Calculated properties

trigonal SiBiTe₃ (No. 162) was studied in MACE-MPA-0+D3(BJ) (machine-learned potential), where its modulus of rigidity (Hill average) equals 16.79 GPa, its Young's modulus (Voigt–Reuss–Hill average) equals 42.83 GPa, its C11 equals 64.00 GPa, its C12 equals 20.38 GPa, its C13 equals 18.60 GPa and its C33 equals 46.66 GPa.